First-principles data

DFT-LDA predicts that rhombohedral Au8In3Sn intermetallic in R3m has a DOS within ~0.4 eV of EF of 0.411 states/eV per atom.
DFT-LDA gives hexagonal Fe3SiTe2 in P6_3/mmc a DOS within ~0.4 eV of EF of 0.756 states/eV per atom, a spin polarisation near the Fermi level of -23.31 % and a largest on-site spin moment of 2.533 μB.
BEEF-vdW predicts that orthorhombic Y8C2BiPb3 in Amm2 has a DOS within ~0.4 eV of EF of 0.483 states/eV per atom.
AM05 gives rhombohedral Ti5Zr2C3N4 in R3m (+1.2% biaxial strain in the (0001) plane) a DOS within ~0.4 eV of EF of 0.325 states/eV per atom.
DFT (PBEsol) gives tetragonal UPdSb2 (uranium palladium antimonide) in P4/nmm a DOS within ~0.4 eV of EF of 1.773 states/eV per atom and a largest on-site spin moment of 1.787 μB.
optB88-vdW predicts that orthorhombic La3Pd4Si4 (lanthanum palladium silicide) in Immm has a DOS within ~0.4 eV of EF of 0.666 states/eV per atom.
DFT (PBEsol) gives orthorhombic ZrCo5NiGe6 (zirconium cobalt nickel germanide) in Cmm2 (+1% biaxial strain in the (010) plane) a DOS within ~0.4 eV of EF of 0.743 states/eV per atom, a spin polarisation near the Fermi level of 1.27 %, a largest on-site spin moment of 0.101 μB, an energy relative to the unstrained structure of 3.084 meV/atom and a mean in-plane stress σ∥ (positive = tensile) of 3.859 GPa.
SOGGA11 gives rhombohedral CaRuNi3O8 (calcium ruthenium nickel oxide) in R-3m (on the lattice of BaRuNi3O8) a DOS within ~0.4 eV of EF of 0.580 states/eV per atom, a spin polarisation near the Fermi level of 19.29 % and a largest on-site spin moment of 1.360 μB.
vdW-DF2 predicts that orthorhombic Cu3AsSeS3 in Amm2 has a DOS within ~0.4 eV of EF of 0.265 states/eV per atom.
BEEF-vdW gives monoclinic CaMg5ZnCu intermetallic in C2/m a DOS within ~0.4 eV of EF of 0.460 states/eV per atom.
r2SCAN meta-GGA gives MgZrRuRh in P-42m a DOS within ~0.4 eV of EF of 0.485 states/eV per atom.
TM predicts that tetragonal Mn2RuGa intermetallic in P4/mmm (at 2 GPa) has a DOS within ~0.4 eV of EF of 0.626 states/eV per atom and a largest on-site spin moment of 3.169 μB.
DFT (PBEsol) predicts that rhombohedral SnSi6C2Ge5 in R3m (at 4.5 GPa) has a DOS within ~0.4 eV of EF of 0.097 states/eV per atom.
DFT (PBEsol) predicts that triclinic Fe2Ta2LaSr3O12 in P1 (spins alternating (001) planes) has a DOS within ~0.4 eV of EF of 0.364 states/eV per atom, a largest on-site spin moment of 3.683 μB and an E − EFM (reference started ferromagnetic) of 45.39 meV per Fe atom.
DFT (PBEsol) gives orthorhombic Bi2SbSe4 in Imma a DOS within ~0.4 eV of EF of 0.338 states/eV per atom, a Voigt–Reuss–Hill shear modulus of 15.08 GPa, a Young's modulus E in the Hill approximation of 40.77 GPa, an isotropic Poisson ratio (VRH) of 0.352, a speed of sound (longitudinal, polycrystalline) of 3.061 km/s and a transverse sound velocity vt of the polycrystalline aggregate of 1.462 km/s.
OFR2 gives orthorhombic Sc3YSb3Te in Amm2 a DOS within ~0.4 eV of EF of 0.360 states/eV per atom.
PBEsol+SOC gives orthorhombic PdNi intermetallic in Cmcm (spins ferromagnetic) a DOS within ~0.4 eV of EF of 1.607 states/eV per atom, a largest on-site spin moment of 0.804 μB and a largest single-atom μ_orb (magnitude) of 0.079 μB.
r2SCAN meta-GGA predicts that Pd2AuTl in P42/mmc has a DOS within ~0.4 eV of EF of 0.350 states/eV per atom.
OFR2 predicts that monoclinic V4Pd5Pt3 intermetallic in C2 (+1.5% biaxial strain in the (001) plane) has a DOS within ~0.4 eV of EF of 0.811 states/eV per atom.
WC predicts that trigonal Sc9In2GaN3 (scandium indium gallium nitride) in P-3m1 has a DOS within ~0.4 eV of EF of 0.466 states/eV per atom.
GAM predicts that rhombohedral MgCdScN (magnesium cadmium scandium nitride) in R3m has a DOS within ~0.4 eV of EF of 0.680 states/eV per atom and an energy difference ΔE with respect to the P2/m ordered configuration of -165.8 meV/atom.
BEEF-vdW predicts that tetragonal MgHf2Ni9 intermetallic in P4/mmm (+1.6% biaxial strain in the (001) plane) has a DOS within ~0.4 eV of EF of 0.825 states/eV per atom, a spin polarisation near the Fermi level of -19.44 % and a largest on-site spin moment of 0.346 μB.
HSE12 predicts that Au6Sn2Bi3Sb in Amm2 (+0.8% uniaxial strain along [001]) has a DOS within ~0.4 eV of EF of 0.350 states/eV per atom.
r2SCAN meta-GGA predicts that orthorhombic Mn3Co2PtNi2 intermetallic in Fmm2 (-2.4% biaxial strain in the (001) plane) (remark: doubtful: it relaxed to a cell whose proportions differ from the given one's by over 8%) has a DOS within ~0.4 eV of EF of 0.633 states/eV per atom, a largest on-site spin moment of 3.754 μB, an energy relative to the unstrained structure of 12.16 meV/atom and a mean in-plane stress σ∥ (positive = tensile) of -6.852 GPa.